Q: What does r²SCAN give for an As_O center (next to 6 Sr) in BaSr3O4 (Pm-3m, No. 221) (1 out of 16)?
A: The net spin magnetic moment per cell is 1 Bohr magnetons.